Simulation summary

HfPtO4 [Cmmm], started as Cmmm
functional: SevenNet-0+D3(BJ) (machine-learned potential)
K0: 214 GPa

ruthenium nickel silicide (Ru5NiSi6) [C2/m]
functional: MACE-MPA-0 (machine-learned potential)
K0: 274 GPa

zirconium nitride bromide [R-3m]
functional: rev-vdW-DF2
K0: 51 GPa

Zn-Al compound Zn7Al [Fm-3m]
functional: SG4
K0: 87 GPa

NbAu3Se3Te [R3m]
functional: GGA-PBEsol
K0: 35 GPa

Na2HI [P4/mmm]
functional: DFT-LDA
K0: 20 GPa

Mo-Zn compound MoZn5 [P-62m]
functional: HSE06 hybrid DFT
K0: 106 GPa

Zn5Se4Te [I4/mmm]
functional: MACE-MPA-0 (machine-learned potential)
K0: 63 GPa

Mg-Sn compound Mg7Sn [P-6m2]
functional: MACE-MPA-0 (machine-learned potential)
K0: 40 GPa

Ti-Rh-Pd compound Ti6RhPd [Pm-3], on the lattice of V6RhPd
functional: r2SCAN meta-GGA
K0: 274 GPa

Au7Ni2 [P-31m]
functional: GGA-PBEsol
K0: 181 GPa

Cu2AgSbSe4 [I-42m]
functional: GGA-PBEsol
K0: 64 GPa

Sc-Ta-Zn compound ScTaZn4 [P63mc]
functional: GGA-PBEsol
K0: 125 GPa

palladium monogermanide [Cmcm]
functional: r2SCAN meta-GGA
K0: 137 GPa

wurtzite mercury telluride
functional: SOGGA
K0: 43 GPa
lab value: HgTe (F-43m): bulk modulus 45.5 GPa

AgBaSeF [P4/nmm]
functional: SevenNet-0 (machine-learned potential)
K0: 46 GPa